Simulation summary

Calculations on gamma-disodium molybdate with r²SCAN yield a bulk/shear modulus ratio of 2.57, a vl of 4.21 km s⁻¹, a shear wave velocity of 2.13 km s⁻¹, an average sound velocity of 2.39 km s⁻¹, a T_Debye of 289 K and a minimum phonon thermal conductivity of 0.78 W m-1 K-1.
With r2SCAN+rVV10, we obtain for Cs2KBi2Cl9 (space group P321) a ΔEf of -1.75 eV atom⁻¹.
Calculations on Ca₂BiTaO₆ (space group R3̄) with r²SCAN yield a conduction-band density-of-states effective mass of 1.0 m0, an effective density of states in the conduction band at 300 K of 2.5e+19 cm^-3, an energy separation to the next conduction band of 0.88 eV, a valence-band hole effective mass of 0.68 m0, a hole DOS effective mass of 0.87 m0 and an effective density of states in the valence band at 300 K of 2e+19 cm^-3.
Calculations on YbCr₂Si₂ (space group I4/mmm) with r²SCAN yield a K0 of 88 GPa.